Calculated properties

- cubic ordered Mg$_{0.75}$Zn$_{0.25}$O [Pm$\bar{3}$m]: revPBE energy of mixing from MgO and ZnO in the Fm-3m structure -4.191 meV/atom
- MgZn3O4 [Pm-3m]: PBEsol (remark: doubtful: it includes the strain energy of another functional's geometry) energy of mixing from MgO and ZnO in the Fm-3m structure -7.324 meV/atom